DFT results

Within rev-vdW-DF2, the band of the symmetric C-H stretch of CH3 bonded to O (3 modes per cell) at the reacting site after the step O-H* + Hf(OMe)4 → O-Hf(OMe)3* + MeOH on OH-covered monoclinic HfO2(-111) (2.3 terminal OH nm⁻², 2.3 bridging OH nm⁻²) (1.3 nm² per periodic cell) (remark: such values missed their lab check in r2SCAN+rVV10; the product may have lower forms) is found to have an intensity-weighted mean harmonic frequency of 2907 cm⁻¹.
substitutional Si_Zr defect at the (100) 180° domain wall of Pca2_1 ZrO2 (tetragonal mode in phase across the wall, in-register polar layers, 0 charge state, defect position (0, 0, 0) in nonpolar parent cell units, one defect every 51 Å² of wall) was studied in r2SCAN on r2SCAN+rVV10 geometries (remark: not checked against measurements; the defect partly reverses its neighbours; the two domains differ here, though by symmetry they shouldn't; the wall slides freely from some places; the fixed cell favours places midway through a step), where its defect–wall interaction energy, with attraction counted as positive equals 0.320 eV.
Within PBEsol, the band of the O-H stretch of hydrogen-bonded OH bonded to Si (the 2nd highest in wavenumber of 3 such; one mode per cell) at the reacting site before the step O-H* + O-SiMe2(NMe2)* → (O)2SiMe2* + HNMe2 (earlier: SiMe2(NMe2)2 binds at O-H and loses NMe2 as HNMe2) on amorphous SiO2 surface with 4.1 OH groups per nm² (1.5 nm² per periodic cell) (remark: not checked against measurements; one small patch, and a learned potential made the glass) is found to have a per-cell infrared absorption intensity for light polarized normal to the surface of 0.7 km/mol.
Within HSE06, a P vacancy (VP) in zincblende indium phosphide (space group F-43m) (global-minimum configuration found for each charge state) is found to have a thermodynamic transition level ε(+1/-1) relative to the valence band maximum at a hydrostatic volumetric strain of -1.5% of 1.005 eV, a thermodynamic transition level ε(+1/-1) relative to the valence band maximum at a hydrostatic volumetric strain of +1.5% of 1.116 eV, a (+1/-1) transition level above the valence band maximum under -2% biaxial (001) in-plane strain, for the lowest-energy orientation of 0.784 eV, a (+1/-1) transition level above the valence band maximum under +2% biaxial (001) in-plane strain, for the lowest-energy orientation of 0.949 eV, a Fermi level above EV at which the stable charge state changes between +1 and -1, for the lowest-energy defect orientation at -1% strain under uniaxial stress along [110] of 0.980 eV and a Fermi level above EV at which the stable charge state changes between +1 and -1, for the lowest-energy defect orientation at +1% strain under uniaxial stress along [110] of 1.038 eV.
O-vacancy defect near the interface of an amorphous Al2O3 film on amorphous In3GaZn2O8 (site in the amorphous Al2O3 film, 0.4 Å off interface 1, CN = 3 (Al)) was studied in HSE06 (remark: one site in one model; one charge is only metastable; not converged with the cell's size; a lower structure may be missing; this method missed its lab check), where its thermodynamic transition level ε(+2/0) relative to the valence band maximum of amorphous Al2O3 equals 3.78 eV and its conduction band minimum of amorphous Al2O3 minus the (+2/0) charge transition level equals 1.66 eV.
Within PBEsol, rutile TiO2 codoped with 1 Al_Ti and 1 Ta_Ti per 8 f.u. (pseudomorphic (110) film on SnO2, lowest-energy arrangement identified, space group P1, parent rutile axes, a ≤ b, single-domain constant-strain response at 0 K) (remark: the same calculation in r2SCAN+rVV10 missed its lab check; a very soft mode makes the permittivity uncertain normal to the film; functionals give different space groups; for one orientation of the dopants; the cell is polar, so this may be a frozen ferroelectric's response; undoped rutile TiO2 comes out much too soft) is found to have an average static dielectric constant of 81.0, a static dielectric constant εs normal to the film plane of 78.4, a static dielectric constant ε0 in the a direction of 78.2, a b-axis static dielectric constant of 85.0 and a c-axis static dielectric constant of 79.9.
Within r2SCAN on r2SCAN+rVV10 geometries, 2H-MoSe2 (P63/mmc) with Ta on 12.5% of the Mo sites (2.0×10²¹ cm⁻³) (bulk layered crystal, periodic array of neutral dopants, at the undoped r2SCAN+rVV10 lattice) (remark: the same calculation in HSE06 missed its lab check) is found to have a rigid-band optical mass change on switching on spin-orbit coupling (undoped host at the same hole concentration) of 5 %.
Within r2SCAN+rVV10, a surface O atom (bonded to 3 Al; 2.1 Å below the surface's top heavy atom; one of 7 alike) of F-terminated amorphous Al2O3 (7.2 F nm⁻²) (remark: one small patch, and a learned potential made the glass; the surface is metastable, as it has a lower form) is found to have a length of the shortest oxygen–aluminum bond of 1.82 Å and an O-Al bond length (max) of 1.89 Å.
Within PBEsol on rescaled r2SCAN geometries, the V_Al–S complex in tetragonal copper dialuminide (CuAl2) (space group I4/mcm) (S coordination: 4 Al + 2 Cu) (remark: not checked against measurements) is found to have a binding energy of interstitial sulfur to the vacancy excluding ZPE (positive for attraction) of 1.50 eV and an Eb(S–vacancy) for interstitial S (positive = bound, incl. r²SCAN ZPE) of 1.51 eV.
Within ωB97M-V//ωB97X-D3(BJ), gaseous Hf(OMe)3(SMe) (name: (methanethiolato)trimethoxohafnium) (remark: not checked against measurements; the ion is at best metastable) is found to have a first VDE of the corresponding monoanion of 1.14 eV.
Within RPBE on rescaled rev-vdW-DF2 geometries, the Al-terminated γ-TiAl(110) surface with one topmost-layer Al atom replaced by F (planes indexed using the cell with four atoms, the fluorine atom shifts off its site when relaxed) (remark: the same calculation in rev-vdW-DF2 missed its lab check on pure metals) is found to have a substitution energy of F for Al (F referenced to gas-phase HF minus ½ H2, Al to solid Al) of -0.14 eV and an E_segr from a like site at 5.5 Å depth to this site (negative if exothermic) of -2.17 eV.
Rh(hfac) adsorbed on Rh(111) (hfac: hexafluoroacetylacetonate) was studied in rev-vdW-DF2, where its nearest-neighbour distance from adsorbate Rh to surface Rh equals 2.42 Å, its shortest O–Rh bond length between adsorbate and surface equals 2.12 Å, its shortest C–Rh bond length between adsorbate and surface equals 2.09 Å, its longest O–C bond in the adsorbed species equals 1.37 Å, its max. C-C bond length (adsorbate) equals 1.55 Å and its Rh-O bond length of the adsorbed species equals 2.02 Å.
Within LAK on r2SCAN geometries, an O atom (bonded to 2 In and 1 Zn; 3.01 Å from the defect) at interstitial H (charge -1; as H on metal; nearest metals Zn at 1.6 Å, Zn at 1.7 Å, In at 3.3 Å, Zn at 3.4 Å and Zn at 3.4 Å) in low-density non-crystalline InGaZnO4 (mass density 5.24 g/cm³) (remark: such values missed their lab check; a learned potential made the glass; usually not the lowest form at this charge) is found to have a ¹⁷O NMR quadrupolar coupling parameter C_Q of 4.25 MHz.
a free-standing ZrO2 slab (parent phase: monoclinic P21/c, orientation: (111), cation layers: 8) (without adsorbed species) was studied in one-shot HSE06 on r2SCAN+rVV10 orbitals and geometries (remark: not checked against measurements; the k-mesh can miss a band edge), where its electron affinity measured from the bulk EC to the mean of the two surface vacuum levels equals 2.65 eV.
the splitting of the SiHF-Si bond by F⁻ at a (100)-type edge atom of a water-solvated ten-atom silicon cage with dangling bonds saturated by hydrogen (3 additional explicit water molecules, 1 M etchant, associative mechanism) was studied in B3LYP-D4/C-PCM (remark: this method missed its lab check; B3LYP-D4 and ωB97M-V disagree, so the saddle may be misplaced), where its free energy difference at 25 °C between the two points that fix the ωB97M-V barrier (upper minus lower) equals 76.9 kJ/mol.
N2H4(a) + F(a) → NH2NH(a) + HF(a) on an ε-TaN(10-11) slab terminated by N atoms was studied in harmonic transition-state theory on rev-vdW-DF2 (remark: this method missed its lab check on barriers; a reactant or product has no intact minimum), where its log10 of the forward rate coefficient in s⁻¹ per surface site at 200 °C, for unit coverages of the reactants equals -4.2, its log10 of the forward rate coefficient in s⁻¹ per surface site at 300 °C, for unit coverages of the reactants equals -0.9 and its log10 of the forward rate coefficient in s⁻¹ per surface site at 400 °C, for unit coverages of the reactants equals 1.4.
anatase TiO2:Al,Sb (4 Al and 4 Sb at Ti sites, 8-formula-unit cell) (lowest-energy arrangement identified, zero stress, space group P2/c) was studied in DD-PBE0 on r2SCAN+rVV10 geometries (remark: not checked against measurements), where its calculated Eg equals 5.57 eV.
Within HSE06 on r2SCAN+rVV10 geometries, rock salt GaN with compensating vacancies on 2.08% of the cation sites and compensating vacancies on 2.08% of the N sites (relaxed lattice, Ga47N47 simulation cell) (remark: not checked against measurements) is found to have a valence band offset relative to the wurtzite phase (anion-aligned) of -0.60 eV and a ΔEc relative to wurtzite (anion-aligned) of -0.43 eV.
The etch step CH3F(g) → CH3 (on 1 O) + F (on 1 Mg) (CH3F breaking its C-F bond) on clean MgO(100) surface (A_cell = 1.41 nm²) was studied in rev-vdW-DF2//r2SCAN+rVV10 (remark: not checked against measurements), where its adsorption energy of the pre-reaction complex (negative if exothermic) equals -0.33 eV and its reaction energy from separated reactants to product equals -0.24 eV.
Within scalar-relativistic r2SCAN, a free pair of neutral fluorine and zirconium atoms (lowest electronic state found, interaction energy divided by the bare nuclear Coulomb repulsion) (remark: not checked against measurements; r2SCAN's free Zr atom has a configuration that isn't the lowest in CCSD(T)) is found to have a screening function at an interatomic distance of 1.4 Å of 0.000112, a screening function at an interatomic distance of 1.5 Å of -0.000820 and a screening function at an interatomic distance of 1.6 Å of -0.00148.
Within rev-vdW-DF2, an ordered monolayer of the sulfonic acid C18H38O3S (R-SO3H → RSO3* + H*, R = octadecyl, H* on a surface anion) on clean monoclinic WO3(001) (coverage 1.84 molecules nm⁻², 1 per surface cell) (remark: this kind of calculation missed its lab check; such changes were mostly too negative; protons moved, so the layer isn't quite the equation's product) is found to have a work function shift relative to the uncoated surface, from the vacuum potential step in the absence of band bending of -0.47 eV.
The band of the skeletal bend at C bonded to two C and N (mixed with the skeletal bend at CH bonded to two C and Ru; the 2nd highest in wavenumber of 3 such; one mode per cell) at the reacting site after the step aniline → NHPh* + H* (aniline dissociates at a bond to H) on Ru(0001) with no preadsorbed species (1.0 nm² per periodic cell) was studied in r2SCAN+rVV10 (remark: such values missed their lab check in r2SCAN+rVV10; the product may have lower forms), where its harmonic vibrational wavenumber ν̃ equals 509 cm⁻¹ and its harmonic vibrational frequency upon H-to-D isotopic substitution equals 492 cm⁻¹.
the gas-phase protolysis RuF5 + N2H4 → Ru(NH2NH)F4 + HF was studied in ωB97M-V//ωB97X-D3(BJ) (remark: this method missed its lab check on activation energies), where its doublet TS enthalpy relative to isolated reactants (T = 298 K) equals -107.7 kJ/mol.
A vacant P lattice site in zincblende aluminum phosphide (defect charge of +1) was studied in HSE06 (partly with r2SCAN force constants) + T-matrix (remark: not checked against measurements; the defect's scattering is probably a little low; a weak resonance can come from the cell's size; a lower structure may have been missed; this charge state may not be the stable one; rough, as an atom is too loosely held to be harmonic), where its ν_res for phonon scattering equals 1.7 THz.